DFT results

Compound; Symmetry; System; Functional; Remark; Result
SrCa2Ga4; Immm; +2.4% biaxial strain in the (001) plane; r²SCAN; doubtful: the k-mesh, or the interpolation on it, may be too coarse; min. Ga–1NN distance 2.527 Å
GaAl3N4; C2/m; -; r²SCAN; -; "min. Ga–1NN distance 2.071 Å; d_max from Ga to its first coordination shell 2.078 Å"
CaGaAlSe2S2; P2_1, no. 4; ε_biax = +0.8% in the (010) plane; r²SCAN; doubtful: two programs disagree under PBEsol; min. Ga–1NN distance 2.274 Å